First-principles data

Task: estimate the r2SCAN with HSE06 band edges result for Pm on Na's site in NaNdTiO4 (P4/nmm) (in the growth that favours it most) (remark: further charges may be stable; The perfect crystal gains by a distortion that a defect or a carrier set off in another calculation, so it is probably unstable at 0 K, and these numbers are for the undistorted form).
Answer: formation energy in the +2 charge state with the Fermi level at the valence band maximum -7.30 eV

Task: estimate the DFT-HSE06 result for a substitutional Sb impurity at the Ge site (SbGe) in CaGeO3 wollastonite (site 2i at 0.23 0.11 0.32).
Answer: zero-phonon line (ZPL) for hole capture at q = 0 3.26 eV, structural relaxation energy after a defect of charge 0 captures a hole 1.87 eV, mean phonon energy of the q → q + 1 hole-capture transition with q = 0 52 meV, lower bound to the Huang-Rhys S factor for hole capture at a centre in charge state 0 36.1, classical hole capture barrier (q = 0) 0.26 eV and emission peak energy for radiative hole capture in charge state 0 1.40 eV

Task: estimate the DFT-r2SCAN result for HoIr2Si2(0 0 1) (I4/mmm) (half a plane of Ho termination above Si).
Answer: direction-averaged surface stress (tensile positive) 0.8 N/m

Q: What does r2SCAN+rVV10 with HSE06 band edges give for Sb on the Se site (SbSe) in chalcostibite-type CuSbSe2 (site 4c at 0.12 0.25 0.32, in the growth that favours it most)?
A: The formation energy in the 0 charge state with the Fermi level at the valence band maximum is 1.12 eV and the formation energy in the -1 charge state with the Fermi level at the valence band maximum is 1.22 eV.

Q: What does r2SCAN with HSE06 band edges give for a substitutional F impurity at the O site (FO) in Lu4Zr3O12 (P1) (site 1a at 0.07 0.6 0.9)?
A: The number of unpaired spins in charge state +1 is 0.00, the number of unpaired spins in charge state 0 is 1 and the number of unpaired spins in charge state -1 is 0.00.

Q: What does DFT-r2SCAN give for a neutral Ru-site vacancy (VRu) in Th7Ru3 (P63mc) (Ru-rich)?
A: The energy of formation is 2.18 eV.

Task: estimate the DFT-r2SCAN result for La2NiCuGe4 (Amm2).
Answer: formation energy per atom -0.75 eV atom⁻¹

Q: What does DFT-r2SCAN give for a randomly mixed alloy of Al1−xPtx (x = 0.746) (Fm-3m)?
A: The mixing enthalpy is -614.6 meV/atom, the regular solution parameter Ω is -3.244 eV per shared site, the density is 16.88 g/cc and the volume expansion relative to Vegard's rule is -3.0 %.